Computed values

cubic Mg2 O4 Pb1 (Fd-3m) / r2SCAN / shear modulus 55 GPa / Young's modulus 146 GPa